First-principles data

Task: estimate the PET-MAD-S 1.6 (machine-learned potential) result for tetragonal Ti2N2O (I4/mmm, No. 139).
Answer: C44 29.10 GPa and Poisson's ratio (Hill) 0.374